Computed values

Calculations on Gd<sub>2</sub>CaO<sub>4</sub> (Fd-3m, no. 227) with hybrid DFT (HSE06) yield a theoretical largest energy gap near the Fermi level of 5.157 eV, a theoretical HOMO-LUMO gap of 5.157 eV and a highest spin moment of any atom of 6.931 Bohr magnetons.

With DFT (PBEsol), we obtain for the (11-20) surface plane of ZnNiPdSr (R3m, no. 160) (thickness t = 4.3 Å) a WF of 3.85 eV.